Simulation summary

| Crystal | Symmetry | System | Method | Remark | Result |
|---|---|---|---|---|---|
| SnAs4Se7 | P-3m1 | +2.4% uniaxial strain along [11-20], other dimensions held | r²SCAN+rVV10 | - | mean distance to the nearest neighbour 2.696 Å; shortest distance from As to its first shell of neighbours 2.598 Å; longest distance from As to its first shell of neighbours 2.868 Å |
| Ta4Os2NiPdSn4 | I-4 | +3% biaxial strain in the (001) plane, other dimensions held | r²SCAN0+SOC | - | computed smallest direct gap 1.967 eV |
| Sr2Pd3CuBi4 | P-4m2 | -2.4% uniaxial strain along [100] | HISS | doubtful | energy relative to the unstrained cell 1.258 meV/atom |
| MgTe | P-3m1 | - | LDA (VWN) | - | mean electron effective mass 0.27 electron masses |